Simulation summary

HISS run on UMn4P2 (100) surface (space group P42/mnm), slab thickness = 10.4 Å (remark: doubtful) finished: calculated E_gap = 0.00 eV